Calculated properties

At the r2SCAN level, YNi2Si (space group Pnma) shows a spectral width of the hyperbolic regime of 0.00 eV and an avg. Im ε_inter for λ from 800 to 2500 nm of 35.
According to r2SCAN, LiLa2Ge4Si2 (space group Cmmm) has a spectral width of the hyperbolic regime of 0.00 eV and an avg. Im ε_inter for λ from 800 to 2500 nm of 41.
According to r2SCAN, Ca2ZrIr3 (space group P63/mmc) has a spectral width of the hyperbolic regime of 0.00 eV and an avg. Im ε_inter for λ from 800 to 2500 nm of 31.
At the r2SCAN level, La2Cu4InAl3 (space group P-4m2) shows a spectral width of the hyperbolic regime of 0.00 eV and an avg. Im ε_inter for λ from 800 to 2500 nm of 30.
At the r2SCAN level, TmNi4As2 (space group P42/mnm) shows a spectral width of the hyperbolic regime of 0.00 eV and an avg. Im ε_inter for λ from 800 to 2500 nm of 41.
According to r2SCAN, AgZn2In2 (space group P4/mbm) has a spectral width of the hyperbolic regime of 0.00 eV and an avg. Im ε_inter for λ from 800 to 2500 nm of 60.
According to r2SCAN, BiSc4N3 (space group P63/mmc) has a spectral width of the hyperbolic regime of 0.00 eV and an avg. Im ε_inter for λ from 800 to 2500 nm of 31.
According to r2SCAN, LaIr5Si2 (space group Immm) has a spectral width of the hyperbolic regime of 0.00 eV and an avg. Im ε_inter for λ from 800 to 2500 nm of 38.
According to r2SCAN, Y6Ir2Ga (space group Immm) has a spectral width of the hyperbolic regime of 0.00 eV and an avg. Im ε_inter for λ from 800 to 2500 nm of 36.
At the r2SCAN level, Ba3Pt4As4 (space group Immm) shows a spectral width of the hyperbolic regime of 0.00 eV and an avg. Im ε_inter for λ from 800 to 2500 nm of 23.
According to r2SCAN, La3Cu3Ga8 (space group Immm) has a spectral width of the hyperbolic regime of 0.00 eV and an avg. Im ε_inter for λ from 800 to 2500 nm of 43.
At the r2SCAN level, Pd6Sn2P (space group P-62m) shows a spectral width of the hyperbolic regime of 0.00 eV and an avg. Im ε_inter for λ from 800 to 2500 nm of 29.
According to r2SCAN, Ho2Ni2In (space group P4/mbm) has a spectral width of the hyperbolic regime of 0.00 eV and an avg. Im ε_inter for λ from 800 to 2500 nm of 43.
According to r2SCAN, Cu2SeF (space group C2/m) has a spectral width of the hyperbolic regime of 0.00 eV and an avg. Im ε_inter for λ from 800 to 2500 nm of 15.
At the r²SCAN+rVV10 level, BiPt2Te2 (space group P63/mmc) shows a spectral width of the hyperbolic regime of 0.00 eV and an avg. Im ε_inter for λ from 800 to 2500 nm of 52.
At the r2SCAN level, Ca2Cu4GaSi3 (space group P-4m2) shows a spectral width of the hyperbolic regime of 0.00 eV and an avg. Im ε_inter for λ from 800 to 2500 nm of 23.
At the r2SCAN level, Mg2Pd2Ga3 (space group C2/m) shows a spectral width of the hyperbolic regime of 0.00 eV and an avg. Im ε_inter for λ from 800 to 2500 nm of 35.
At the r²SCAN+rVV10 level, indium monoantimonide-IV (space group Cmcm) shows a spectral width of the hyperbolic regime of 0.00 eV and an avg. Im ε_inter for λ from 800 to 2500 nm of 36.
According to r2SCAN, VMn4Ga3 (space group P4/mmm) has a spectral width of the hyperbolic regime of 0.00 eV and an avg. Im ε_inter for λ from 800 to 2500 nm of 29.
At the r2SCAN level, SrZn4 (space group Cmcm) shows a spectral width of the hyperbolic regime of 0.00 eV and an avg. Im ε_inter for λ from 800 to 2500 nm of 37.
At the r2SCAN level, Hf2PdZn (space group P4/mmm) shows a spectral width of the hyperbolic regime of 0.00 eV and an avg. Im ε_inter for λ from 800 to 2500 nm of 34.
At the r2SCAN level, Mg6IrZn5 (space group P2/m) shows a spectral width of the hyperbolic regime of 0.00 eV and an avg. Im ε_inter for λ from 800 to 2500 nm of 68.
At the r2SCAN level, Pd2Cu3Ga8 (space group Cmmm) shows a spectral width of the hyperbolic regime of 0.00 eV and an avg. Im ε_inter for λ from 800 to 2500 nm of 43.
At the r2SCAN level, BaCaSn6 (space group P-6m2) shows a spectral width of the hyperbolic regime of 0.00 eV and an avg. Im ε_inter for λ from 800 to 2500 nm of 34.
According to r2SCAN, La3Ni3Si7 (space group Amm2) has a spectral width of the hyperbolic regime of 0.00 eV and an avg. Im ε_inter for λ from 800 to 2500 nm of 38.
At the r2SCAN level, LaIrCuZn (space group R3m) shows a spectral width of the hyperbolic regime of 0.00 eV and an avg. Im ε_inter for λ from 800 to 2500 nm of 36.
According to r2SCAN, Ta5Mo4Cr (space group P4/mmm) has a spectral width of the hyperbolic regime of 0.00 eV and an avg. Im ε_inter for λ from 800 to 2500 nm of 34.
At the r2SCAN level, La2Cu5Zn (space group Cmcm) shows a spectral width of the hyperbolic regime of 0.00 eV and an avg. Im ε_inter for λ from 800 to 2500 nm of 50.
According to r2SCAN, La3Au2O (space group C2/c) has a spectral width of the hyperbolic regime of 0.00 eV and an avg. Im ε_inter for λ from 800 to 2500 nm of 34.
At the r2SCAN level, La2Pt4AuGe3 (space group P-4m2) shows a spectral width of the hyperbolic regime of 0.00 eV and an avg. Im ε_inter for λ from 800 to 2500 nm of 33.
According to r2SCAN, Zr2Ti5Ni2Zn (space group P4/mbm) has a spectral width of the hyperbolic regime of 0.00 eV and an avg. Im ε_inter for λ from 800 to 2500 nm of 44.
At the r2SCAN level, Pd2Pt5B2 (space group P-1) shows a spectral width of the hyperbolic regime of 0.00 eV and an avg. Im ε_inter for λ from 800 to 2500 nm of 43.